First-principles data

Formula & Space group & Theory & Result \\
\hline
CoTaV & No. 125 & PBEsol & energy of formation -0.15 eV/atom \\
Ag3Au2CoSn8 & No. 6 & PET-OMat-S (machine-learned potential) & volume 23.6 Å³/atom \\